First-principles data

Formula; Space group; Case; Method; Remark; Result
intermetallic Zr5InPb3; P63/mcm; after r2SCAN structural relaxation; LAK + Boltzmann transport with a constant mean free path; not checked against measurements; "transverse orbital magnetoresistance Δρ/ρ (averaged over three axes, with field times mean free path at 100 T nm) 4.0 %; transverse orbital magnetoresistance Δρ/ρ (averaged over three axes, with field times mean free path at 1000 T nm) 69 %; longitudinal orbital magnetoresistance Δρ/ρ (averaged over three axes, with field times mean free path at 100 T nm) 1.7 %; longitudinal orbital magnetoresistance Δρ/ρ (averaged over three axes, with field times mean free path at 1000 T nm) 22 %"
amorphous SiO2 surface with an OH density of 4.1 nm⁻²; -; etch step (*O)2Si(OH)2 + HCl(g) → (*O)SiCl(OH)2 + *OH (HCl breaking the Si-O back bond), initial first coordination shell of one Si: four O neighbors at 1.60, 1.63, 1.64, 1.64 Å, in-plane cell area 1.45 nm²; ωB97M-V//r2SCAN+rVV10; "not checked against measurements; one patch of a glass that a learned potential made; one site of one small amorphous model; the surface is metastable, as it has a lower form"; "adsorption energy before reaction (negative if bound) -0.32 eV; reaction energy (from the separated reactants to the product) 0.05 eV; reaction energy (from the separated reactants to the product, at the best site found) -0.14 eV"